Simulation summary

α-cristobalite SiO2(101) with 4.9 ≡Si-OH per nm² (one OH per surface Si bearing it), etch step F2(g) → F (near the surface, with no covalent bond to it) + F (on the site's own Si), with none of the surface's bonds parted, where F isn't free, but shares its unpaired electron with O, 2.1 Å away (the first reaction of F2 near the Si-O back bond of (*O)3SiF), 1.63 nm² cell / r2SCAN+rVV10 / QTAIM charge of the reacting Si atom in the transition state: 3.38 e / QTAIM charge of the reacting O atom in the transition state: -1.61 e
β-Si3N4(0001) with surface group densities of 6.0 nm⁻² for NH2 and 6.0 nm⁻² for NH, etch step (*N)2(*NH)SiBr + HF(g) + H2O(g) → (*N)2(*NH)SiF + HBr(g) + H2O(g) (HF replacing Br, with H2O as the proton's relay), 1.50 nm² cell / r2SCAN+rVV10 (remark: the saddle covers only part of the step; charges from the smooth valence density) / partial charge (Bader) on the reacting silicon at the transition state: 2.96 e / partial charge (Bader) on the reacting bromine at the transition state: -0.74 e / partial charge (Bader) on the reacting fluorine at the transition state: -0.82 e / partial charge (Bader) on the reacting oxygen at the transition state: -1.31 e